- Mg-substituted ZnS in the zinc blende structure, with a Mg cation site fraction of 33.3%, stress-free, one quasi-random Zn32Mg16S48 cell: r²SCAN+rVV10 (remark: not checked against measurements) total energy relative to the wurtzite structure 0.3 meV per formula unit
- (Li, Y) co-doped layered hexagonal ZnO with 16.7% Li and 16.7% Y on the cation sites, layers held flat, stress-free, one quasi-random Zn32Li8Y8O48 cell: r²SCAN+rVV10 (remark: not checked against measurements) total energy relative to the wurtzite structure 59.3 meV per formula unit
- zinc blende Al0.75Sc0.25N with Mg on 8.33% of the cation sites and Hf on 8.33% of the cation sites, stress-free, one quasi-random Al28Sc12Hf4Mg4N48 cell: DFT (LDA) (remark: not checked against measurements) total energy relative to the wurtzite structure 117.2 meV per formula unit
- h-BN-like GaN with 25% Nd substitution on the cation sublattice, layers constrained to be planar, stress-free, one quasi-random Ga36Nd12N48 cell: HSE06 on r²SCAN+rVV10 geometries (remark: not checked against measurements) total energy relative to the wurtzite structure 360.7 meV per formula unit
- planar-constrained hexagonal h-ZnO doped with Sc on 12.5% of cation sites and charge-balanced by 6.25% cation vacancies, stress-free, one quasi-random Zn39Sc6O48 cell: HSE06 on r²SCAN+rVV10 geometries (remark: not checked against measurements) total energy relative to the wurtzite structure 55.3 meV per formula unit
- Na/Al co-doped zinc-blende ZnO (25% Na and 25% Al, as fractions of cation sites), stress-free, one quasi-random Zn24Na12Al12O48 cell: DFT (LDA) (remark: not checked against measurements) total energy relative to the wurtzite structure 27.5 meV per formula unit
- Be/Sn co-doped zinc-blende GaN (12.5% Be and 12.5% Sn, as fractions of cation sites), stress-free, one quasi-random Ga36Be6Sn6N48 cell: HSE06 on r²SCAN+rVV10 geometries (remark: not checked against measurements) total energy relative to the wurtzite structure -9.7 meV per formula unit
- layered hexagonal (held flat) AlN with Fe on 16.7% of the cation sites, stress-free, one quasi-random Al40Fe8N48 cell: DFT (r2SCAN) (remark: not checked against measurements; an electronic state is unsure) total energy relative to the wurtzite structure 203.1 meV per formula unit